Simulation summary

| crystal | symmetry | method | result |
|---|---|---|---|
| Y2Pt3Ga5 | Cmc21 | r2SCAN meta-GGA | spread of SC gap Δ(k) over the FS, r2SCAN 48 %; clean-limit coherence length (r2SCAN) 337 nm; defect-free London length λL with the r2SCAN functional 65 nm; twice the first moment of the Eliashberg function α²F(ω) 104 meV²; ω_log (r2SCAN) 10.5 meV |
| Zr | Fm-3m | r2SCAN meta-GGA | spread of SC gap Δ(k) over the FS, r2SCAN 16 %; clean-limit coherence length (r2SCAN) 22 nm; defect-free London length λL with the r2SCAN functional 46 nm; twice the first moment of the Eliashberg function α²F(ω) 231.5 meV²; ω_log (r2SCAN) 11.8 meV |
| ordered Hf0.8Zr0.2N | No. 87 | r2SCAN meta-GGA | spread of SC gap Δ(k) over the FS, r2SCAN 50 %; ξ_clean 64 nm; defect-free London length λL with the r2SCAN functional 33 nm; r2SCAN-calculated λ × mean-squared phonon energy 1122 meV²; ω_log (r2SCAN) 24.0 meV |
| Nd2BC | No. 12 | r2SCAN meta-GGA | spread of SC gap Δ(k) over the FS, r2SCAN 128 %; clean-limit coherence length (r2SCAN) 391 nm; defect-free London length λL with the r2SCAN functional 95 nm; r2SCAN-calculated λ × mean-squared phonon energy 680 meV²; ω_log (r2SCAN) 20.3 meV |
| Rh5B2 | C2/c | r2SCAN meta-GGA | spread of SC gap Δ(k) over the FS, r2SCAN 44 %; clean-limit coherence length (r2SCAN) 59 nm; defect-free London length λL with the r2SCAN functional 92 nm; r2SCAN-calculated λ × mean-squared phonon energy 276 meV²; logarithmic average phonon frequency ω_log 15.2 meV |
| ScTi4N5 | No. 71 | r2SCAN meta-GGA | spread of SC gap Δ(k) over the FS, r2SCAN 52 %; clean-limit coherence length (r2SCAN) 59 nm; defect-free London length λL with the r2SCAN functional 42 nm; r2SCAN-calculated λ × mean-squared phonon energy 1154 meV²; ω_log (r2SCAN) 32.6 meV |
| Sc3SbSe2 | No. 164 | r2SCAN meta-GGA | spread of SC gap Δ(k) over the FS, r2SCAN 62 %; clean-limit coherence length (r2SCAN) 299 nm; defect-free London length λL with the r2SCAN functional 60 nm; r2SCAN-calculated λ × mean-squared phonon energy 166 meV²; ω_log (r2SCAN) 15.6 meV |
| Ti4SiN3 | No. 194 | r2SCAN meta-GGA | spread of SC gap Δ(k) over the FS, r2SCAN 43 %; clean-limit coherence length (r2SCAN) 54 nm; defect-free London length λL with the r2SCAN functional 58 nm; r2SCAN-calculated λ × mean-squared phonon energy 1069 meV²; ω_log (r2SCAN) 32.0 meV |
| Sc3Zr5N8 | No. 166 | r2SCAN meta-GGA | spread of SC gap Δ(k) over the FS, r2SCAN 42 %; clean-limit coherence length (r2SCAN) 116 nm; defect-free London length λL with the r2SCAN functional 38 nm; r2SCAN-calculated λ × mean-squared phonon energy 1147 meV²; ω_log (r2SCAN) 35.8 meV |
| Pt7Sb | No. 225 | r2SCAN meta-GGA | spread of SC gap Δ(k) over the FS, r2SCAN 79 %; clean-limit coherence length (r2SCAN) 120 nm; defect-free London length λL with the r2SCAN functional 68 nm; r2SCAN-calculated λ × mean-squared phonon energy 60 meV²; ω_log (r2SCAN) 6.9 meV |
| Ho3Rh3Ga8 | No. 71 | r2SCAN meta-GGA | spread of SC gap Δ(k) over the FS, r2SCAN 42 %; clean-limit coherence length (r2SCAN) 130 nm; defect-free London length λL with the r2SCAN functional 78 nm; r2SCAN-calculated λ × mean-squared phonon energy 152 meV²; ω_log (r2SCAN) 13.4 meV |
| LaNbSi3 | No. 194 | r2SCAN meta-GGA | spread of SC gap Δ(k) over the FS, r2SCAN 33 %; clean-limit coherence length (r2SCAN) 47 nm; defect-free London length λL with the r2SCAN functional 84 nm; r2SCAN-calculated λ × mean-squared phonon energy 591 meV²; logarithmic average phonon frequency ω_log 23.7 meV |